Calculated properties

GaAs (F-43m), Fe on Ga's site at the Ga core of the perfect 60° dislocation, Burgers vector 1/2⟨110⟩, line along ⟨110⟩, glide plane (111), core structure: glide set, with a 5/7 ring and a single period, one defect per 16.0 Å of line / HSE06 on r²SCAN geometries (remark: not checked against measurements; includes the potential of a charged line, which depends on the cell) / (+1/-1) transition level above the bulk valence band maximum for the defect at the dislocation core 0.27 eV
GaP (F-43m), Si on P's site at the Ga core of the 30° Shockley partial, Burgers vector 1/6⟨112⟩, line along ⟨110⟩, glide plane (111), core structure: glide set, with its core atoms paired along the line, one defect per 15.4 Å of line / HSE06 on r²SCAN geometries (remark: not checked against measurements; includes the potential of a charged line, which depends on the cell) / (+1/-1) transition level above the bulk valence band maximum for the defect at the dislocation core 1.02 eV
SiC (silicon carbide) (#186), Si_i at the 90° Si-core Shockley partial in the basal plane, 4H polytype, Burgers vector 1/3⟨1-100⟩, line along ⟨11-20⟩, glide plane (0001), core structure: glide set, with the single-period reconstruction, one defect per 12.3 Å of line / HSE06 on r²SCAN geometries (remark: not checked against measurements) / (+2/0) transition level above the bulk valence band maximum for the defect in bulk material 2.17 eV